First-principles data

* ScTaO4 [I-4m2], +1.5% strain applied along the [100] axis: r2SCAN volume 13 Å³/atom
* α-cristobalite SiO2 [P4_12_12]: LDA (remark: doubtful: it includes the strain energy of another functional's geometry) energy of formation -3.1 eV/atom; vs experimental value: formation enthalpy = -909.5 kJ/mol (α-cristobalite, 298 K)
* rhombohedral V2O3, +1.5% equibiaxial strain in (0001): PBE largest spin moment on one atom 0.930 μB; vs experimental value: unstrained V2O3 (R-3c): ordered moment = 1.2 μB (for V)
* Fe2Co3Ag3 [P4mm]: PBEsol density of states within about 0.2 eV of the Fermi level 0.789 states/eV per atom, largest spin moment on one atom 2.947 μB